First-principles data

We ran DFT-PBEsol on the band of the symmetric Ru-C stretch of CH bonded to two C and Ru (one mode per cell) at the reacting site before the step O-Ru(C5H5)* + H2O → O-Ru(OH)* + CpH (earlier: RuCp2 binds at O-H and loses Cp as CpH) on hydroxylated (101) face of α-cristobalite SiO2 with 4.9 OH nm⁻² present as single silanols (1.6 nm² surface cell) (remark: such values missed their lab check in r2SCAN+rVV10; less sure, as it couples to atoms that were held) and found that its ν̃_harm is 439 cm⁻¹.
We ran HSE06-D3(BJ) on r2SCAN+rVV10 geometries on polar α-In2Se3-type monolayer In2Te3 covered with a monolayer of GaSe (2×2 GaSe on the octahedral side of a √3×√3 polar layer strained to match, 30° twist, P away from GaSe) (remark: not checked against measurements) and found that its electrostatic potential difference (top vacuum minus bottom vacuum) is -0.954 V.
When one F atom on suspended monolayer hexagonal BN with a tetravacancy of one N and its three bonded neighbours is calculated with rev-vdW-DF2 on r2SCAN+rVV10 geometries (remark: barely checked against measurements; a lower site may be missing), the E(host) + E(free atom) − E(host + atom) at the lowest-energy site is 3.52 eV, the deepest-site energy with respect to half a F2 molecule is -2.34 eV and the energy of the deepest site relative to adsorption on the pristine sheet is -1.43 eV.
When diffusion of the interstitial C along the Σ5 (310)[001] symmetric tilt grain boundary in fluorite NiSi2 is calculated with DFT-r2SCAN (remark: not checked against measurements), the segregation energy referenced to the identical defect in bulk NiSi2 (negative values favor segregation) is -2.33 eV.
When the dissociation of adsorbed Si3H8 into adsorbed SiH3SiH2SiH2 and H on the F-covered, Si-terminated Mo3Si(110) surface (14.8 F nm⁻²) (supercell area of 1.35 nm²) is calculated with harmonic transition-state theory on optB88-vdW//rev-vdW-DF2 (remark: the same calculation in rev-vdW-DF2 missed its lab check on clean surfaces' barriers; the layer has a lower arrangement that the search missed; the surface itself rearranges; counts from the reactant's rearranged layer; the top may be too high, as its layer is in a higher form than the reactant's; may include a further rebuilding of the surface; any barrier to entering the layer is left out), the log10 of the reactive uptake coefficient at 300 °C, excluding site blocking by the layer is -7.2.
When a shorted capacitor of polar (Pca21) Hf0.5Zr0.5O2 (001) on Ti-ended TiN(111) and under RuAl(110) (8 cation planes thick, ordered alloy, rock-salt TiN and CsCl-type RuAl strained to fit the film, abrupt single-domain model, polarization counted from cubic fluorite, polarized away from the top interface, planes counted from the interface that the polarization points away from) is calculated with r2SCAN+rVV10 (remark: not checked against measurements; the film became distorted at an interface), the layer-resolved density of states at E_F for cation layer 7 is 0.045 per eV per cation and the layer-resolved density of states at E_F for cation layer 8 is 0.32 per eV per cation.
We ran r2SCAN ΔSCF on r2SCAN+rVV10 geometries on a C atom (in C5HF6O2; bonded to 3 F and C; C-F 1.34 to 1.35 Å, C-C 1.56 Å) of reacted hexafluoroacetylacetone (enol) (split into C5HF6O2 (on Ga and N) and H (on N)) on clean GaN(10-10) slab (areal coverage of 1.01 per square nanometer) (remark: its lab check passed, but had no case like this; other products may be lower) and found that its C 1s core ionization energy (relative to the vacuum level of the surface with no adsorbate, calibrated using one experimental peak) is 296.51 eV.
We ran rev-vdW-DF2 on an ordered monolayer of the thiol C6HF5S (R-SH → RS* + ½ H2, R = pentafluorophenyl) on clean Mo(110) (4.09 molecules/nm², 2 per cell) (remark: this kind of calculation missed its lab check; such tilts were far too large) and found that its mean θ_tilt (tail axis to surface normal) is 8 °.
We ran harmonic transition-state theory on RPBE//rev-vdW-DF2 on the Al3Ti(110) surface reaction AlCl3* → AlCl2* + Cl* (Al-terminated slab, 17.1 at./nm² of preadsorbed Al) (supercell area of 1.4 nm²) (remark: the surface itself rearranges; may be too fast, as any rise to the separated fragments isn't counted) and found that its log10 of the forward rate constant in s⁻¹ at 200 °C is 11.6, its log10 of the forward rate constant in s⁻¹ at 300 °C is 11.8 and its log10 of the forward rate constant in s⁻¹ at 400 °C is 11.9.
When one impact of a neutral 25 eV Ar atom on Si(100)-(2×1), with one H on each dimer atom, after adding 5.1 HCl per nm² (incident along the normal, aimed at a point 0.1 Å from the highest Si atom, on a line that passes 1.65 Å from Cl 1.1 Å above the top and 0.10 Å from Si at the top, slab at 0 K) is calculated with r2SCAN molecular dynamics (remark: not checked against measurements; one trajectory, not a mean), the broken-bond count in the slab among the atoms that remain, after relaxation is 3 and the post-relaxation number of new bonds between the remaining slab atoms is 4.
When one H atom on free-standing monolayer h-BN with a six-atom hole (one ring) whose 6 rim atoms each carry one H (in the landing configuration) is calculated with r2SCAN+rVV10, the harmonic wavenumber ν̃ of the highest-frequency guest mode (rigid membrane) is 1949 cm⁻¹, the harmonic wavenumber ν̃ of the 2nd highest guest mode (rigid membrane) is 911 cm⁻¹ and the fixed-sheet ν̃_harm of the 3rd highest guest mode is 635 cm⁻¹.
We ran r2SCAN on r2SCAN+rVV10 geometries on a Cl atom (in AlCl2; bonded to Al) of the adsorbed product of the step O-H* + AlCl3 → O-AlCl2* + HCl on amorphous HfO2 surface at a coverage of 6.7 OH per nm² (areal coverage of 0.84 per square nanometer) (remark: one small patch, and a learned potential made the glass; the product may have lower forms) and found that its ground-state partial charge on Cl from Bader analysis is -0.83 e, its Cl Bader charge (core-hole state, incl. hole charge) is 0.03 e and its Bader electrons gained by the adsorbate upon core-hole creation (overestimates the charge transfer) is 0.11.
We ran DD-PBE0 on HSE06 geometries on a Ge–Be defect pair (GeAl–BeAl) in aluminium nitride (charge -1, spin 1/2, about Cs symmetry, nucleus: N with 3 Al at 1.86 to 1.89 Å and 1 Ge at 2.00 Å, 2.0 Å from the atom with the most spin, mean of 2 alike) (remark: this charge is never the stable one) and found that its isotropic hyperfine parameter A_iso of ¹⁴N is 79.5 MHz, its ¹⁴N anisotropic hyperfine constant b (A∥ = a + 2b) is 6.08 MHz, its quadrupolar coupling constant C_Q for nitrogen-14 is 1.40 MHz and its spin density integrated over the atom's Voronoi cell is 0.144 electrons.
When a Zr–Ge defect pair (ZrY–GeY) in cubic yttrium(III) oxide (Ia-3) (charge +1, spin 1/2, on the Y site with 6 O at a mean 2.28 Å and the Y site with 6 O at a mean 2.28 Å, about C1 symmetry, nucleus: Zr with 6 O at 2.00 to 2.21 Å, part of the defect, 3.87 Å from the atom with the most spin) is calculated with r2SCAN on HSE06 geometries (remark: this charge is never the stable one; the isotropic part lacks core polarization; in a test radical the isotropic part was over 25% off the all-electron value), the ⁹¹Zr anisotropic hyperfine coupling constant b (A∥ = a + 2b) is 0.23 MHz.
We ran LAK + defect scattering theory on the rearranged defect that began as C on Nb's site in Nb3Al (Pm-3n) (remark: not checked against measurements; the lattice has imaginary phonons in one or more functionals; may not be converged with the cell's size; a host atom left its site as it relaxed; may depend on the cell's size) and found that its residual resistivity per atomic percent in the dilute limit is 64.6 μΩ cm per at.%.
When an O atom (bonded to 1 Ga and 3 Zn; 2.92 Å from the defect) at an O vacancy with one H 3.4 Å away (charge -1; as H on metal; the missing O was bonded to 1 Ga and 2 Zn; the metals nearest to the vacant site are Zn at 1.6 Å, Zn at 1.7 Å, Zn at 2.1 Å, Zn at 2.2 Å and Zn at 3.3 Å) in amorphous oxide with a metal composition of In:Ga:Zn = 1:1:4 is calculated with LAK on r2SCAN geometries (remark: such values missed their lab check; a learned potential made the glass; it may ionize in a larger cell; metals trap two of the electrons, and in HSE06 such forms are almost never as stable as charge +1; includes a lasting rearrangement of the glass), the ¹⁷O quadrupole coupling constant (C_Q) is -2.45 MHz.
We ran LAK on r2SCAN geometries on an In atom (bonded to 4 O; to 5 O without the defect; 2.61 Å from the defect) at an O vacancy (charge +2; the missing O was bonded to 2 In and 1 Ga; nearest metals In at 1.6 Å, Ga at 2.6 Å, In at 2.6 Å, Ga at 3.1 Å and Ga at 3.6 Å) in amorphous InGaO_x (In/Ga = 1/2) (remark: such values missed their lab check, which had only other elements; a learned potential made the glass; includes a lasting rearrangement of the glass) and found that its ¹¹⁵In quadrupolar coupling constant C_Q is -268 MHz.
We ran r2SCAN+rVV10 on the band of the Al-As stretch of AsH bonded to Al and C (mixed with the motion of the slab's own bonds; one mode per cell) at the reacting site after the step AsH2C(CH3)3(g) → AsHC(CH3)3* + H* (at two bonded surface atoms (bare Al and bare As)) on clean AlAs(110) (1.4 nm² cell) (remark: not checked against measurements; the product may have lower forms) and found that its per-cell infrared absorption intensity for light polarized normal to the surface is 6.4 km/mol.
When Mo incorporated on the Ti sublattice (MoTi) in rutile titania (P42/mnm) (spin magnetic moments of 2 and 3 μB in charge states 0 and -1, respectively, metastable in charge state 0) is calculated with HISS (remark: depends on the cell's size; the host also self-traps holes; such values missed their lab check), the vertical emission energy for radiative hole capture at charge state -1 is 2.33 eV and the E_abs for hole photoemission to the valence band from q = 0 (vertical) is 4.09 eV.
We ran RPBE on r2SCAN geometries on Fe diffusion by exchange with a vacancy in zirconium monocarbide (Fm-3m) (Zr-site species + V_Zr pair, chemical-potential range cut off by elemental precipitation or spontaneous vacancies, stability against other compounds not imposed) (remark: the same calculation in r2SCAN missed its lab check; a lower path may be missing; diffusion in real samples may be far faster) and found that its E_a for diffusion, equilibrium c_v, Zr-rich is 8.58 eV and its E_a for diffusion, equilibrium c_v, C-rich is 7.71 eV.
When a H–Mg defect pair (H_i–Mg_Hf) in ordered Hf0.5Zr0.5O2 (Pc) (polar orthorhombic phase, Hf and Zr in alternate (001) planes, charge 0, spin 1/2, about C1 symmetry, nucleus: O with 1 Mg at 2.10 Å, 1 Hf at 2.27 Å and 1 Zr at 2.27 Å, with the most spin) is calculated with r2SCAN on HSE06 geometries (remark: this charge is never the stable one; in a test radical the isotropic part was over 25% off the all-electron value), the Fermi contact hyperfine coupling a_iso of ¹⁷O is -92.5 MHz and the ¹⁷O dipolar hyperfine coupling T (A∥ = a_iso + 2T) is -116 MHz.
When a single In adatom on bare wurtzite ZnO(10-10) (unreacted with the surface) is calculated with HSE06+D3(BJ)//r2SCAN+rVV10 (remark: the same calculation in r2SCAN+rVV10 missed its lab check; the program warned about an electronic state), the atomic binding energy to the surface, referenced to the atom in vacuum (positive if bound) is 2.03 eV.
When Mg on Ge's site in alpha-quartz GeO2 (P3121) (in its lowest form at each charge) is calculated with DFT-r2SCAN (remark: not checked against measurements), the relaxation volume for q = -2, E_F at the VBM is 5.7 Å3, the V_rel (q = -2, E_F = CBM) is -7.7 Å3, the sensitivity of the defect formation energy to biaxial tensile strain in the (001) plane, charge state -2, electron chemical potential at the VBM is -39 meV/%, the dE_f/dε for uniaxial stress ∥ [100] (ε > 0 in tension, q = -2, E_F = E_VBM, min. over orientations) is -21 meV/% and the maximum strain derivative of the defect formation energy over orientations, uniaxial tension along [100], charge state -2, Fermi level at the VBM is 3 meV/%.
When a C–Al defect pair (CN–AlSi) in beta-trisilicon tetranitride (ground-state structure at each charge state q) is calculated with DFT-r2SCAN (remark: the pair may not be bound; not checked against measurements), the relaxation volume for q = -1, E_F at the VBM is 8.5 Å3 and the V_rel (q = -1, E_F = CBM) is 6.2 Å3.